First-principles data

Calculations on SrPdGa in P-62m with r2SCAN yield a formation energy of -0.6 eV per atom.
Calculations on Pt5Rh3 in R-3m with PBEsol yield a formation energy of 0.0 eV per atom.
With TM, we obtain for W2TiTe6 in P-6m2 (remark: doubtful: it includes the strain energy of another functional's geometry) a formation energy of -0.3 eV per atom.
Calculations on MnMoP2 in P63/mmc with PET-OMat-S (machine-learned potential) yield a formation energy of -0.6 eV per atom.
With vdW-DF2, we obtain for MnRh2Al in P4/mmm (remark: doubtful: it includes the strain energy of another functional's geometry) a formation energy of -0.6 eV per atom.
With r2SCAN, we obtain for V2NbB4 in Immm (remark: doubtful: it includes the strain energy of another functional's geometry) a formation energy of -0.8 eV per atom.
Calculations on Al6Sb5As in Cm with PET-MAD-S 1.6 (machine-learned potential) yield a formation energy of -0.3 eV per atom.
With BEEF-vdW, we obtain for TaB12 in Fm-3m a formation energy of 0.0 eV per atom.
With LDA, we obtain for ZrNb2WC4 in C2/m (remark: doubtful: it includes the strain energy of another functional's geometry) a formation energy of -0.5 eV per atom.
Calculations on Cs2CrClBr5 in I4mm with r2SCAN yield a formation energy of -1.5 eV per atom.
With LDA, we obtain for Ni2SbPO8 in Imm2 (remark: doubtful: it includes the strain energy of another functional's geometry) a formation energy of -1.4 eV per atom.
With RPA@PBEsol, we obtain for MnAg3 in Pm-3m (remark: not the ground state; doubtful: it includes the strain energy of another functional's geometry) a formation energy of 0.1 eV per atom.